Computed values

Q: What does rVV10 give for NbSe₇TeW₃ (P3m1)?
A: The N(E) within ~0.4 eV of E_F is 0.289 states/eV per atom.

Task: estimate the HISS result for NbPdSi (Pnma) (under uniaxial strain of +1% in the [100] direction).
Answer: N(E) within ~0.4 eV of E_F 0.392 states/eV per atom, strain energy E_s 0.957 meV atom⁻¹ and longitudinal stress in uniaxial tension (+) or compression (−) 2.017 GPa

Task: estimate the r²SCAN result for C₅NbZr₅ (C2/m) (under uniaxial strain of -0.75% in the [001] direction).
Answer: N(E) within ~0.4 eV of E_F 0.315 states/eV per atom, strain energy E_s 0.891 meV atom⁻¹ and longitudinal stress in uniaxial tension (+) or compression (−) -2.741 GPa

Q: What does r²SCAN give for Nb2MoAl (Pm-3m)?
A: The N(E) within ~0.4 eV of E_F is 0.731 states/eV per atom and the ΔE relative to the Fm3̄m configuration is -44.23 meV atom⁻¹.

Task: estimate the PBEsol result for Al₂In₂S₃Se (C2/m).
Answer: N(E) within ~0.4 eV of E_F 0.078 states/eV per atom

Q: What does r²SCAN give for BaPt₂Si₂Sr (P6̄m2)?
A: The N(E) within ~0.4 eV of E_F is 0.683 states/eV per atom.

Task: estimate the r²SCAN result for Ca2GaTe4 (P21/m).
Answer: N(E) within ~0.4 eV of E_F 0.082 states/eV per atom

Task: estimate the HSE06 result for Ir3RuO8 (Immm) (+3% uniaxial strain along [100]).
Answer: N(E) within ~0.4 eV of E_F 0.338 states/eV per atom, strain energy E_s 15.55 meV atom⁻¹ and longitudinal stress in uniaxial tension (+) or compression (−) 16.35 GPa

Q: What does HSE06 give for Hg₂MgPb₃Te₆ (Cmmm) (at a pressure of 8 GPa)?
A: The N(E) within ~0.4 eV of E_F is 0.211 states/eV per atom.

Q: What does r²SCAN give for HfCr2N (Cmmm)?
A: The N(E) within ~0.4 eV of E_F is 0.832 states/eV per atom.

Q: What does MS-B86bl give for Ba₅Ca₂Sr₃Zn₂ (Imm2)?
A: The N(E) within ~0.4 eV of E_F is 1.216 states/eV per atom.

Task: estimate the revTPSS result for Ir₃RuSe₈ (R3̄).
Answer: N(E) within ~0.4 eV of E_F 0.652 states/eV per atom